compound  case  theory  remark  s-channel spin population in the atom's projector augmented-wave sphere [electrons]  p spin population ρ_p inside the atom's PAW sphere [electrons]  d contribution to the atomic spin moment inside the PAW sphere [electrons]
low-density amorphous InGaZnO4 (4.75 g/cm³)  Zn atom (neighbours O at 1.93, 1.93 and 2.00 Å; H at 1.75 Å; nearest metal Ga at 2.85 Å; 1.75 Å from the defect) at an O vacancy holding one H (charge 0; as H on metal; the missing O was bonded to 3 In; nearest metals In at 1.8 Å, In at 2.0 Å, In at 2.2 Å, Zn at 3.1 Å and Zn at 3.3 Å)  LAK on r²SCAN geometries  a learned potential made the glass; it may ionize in a larger cell; this form is never the stable one in HSE06  0.013  0.020  0.008